At the r2SCAN ΔSCF level, a Ga atom (neighbours O at 1.82, 1.83, 1.88 and 1.88 Å; nearest metal Ga at 3.00 Å) in melt-quenched amorphous InGaZnO₄ (quench rate 3 K/ps) (melt-quench model no. 4, without defects) (remark: not checked against measurements; a learned potential made the glass) shows a Ga 2p XPS binding energy shift vs. the mean over Ga atoms in the defect-free film of 0.08 eV.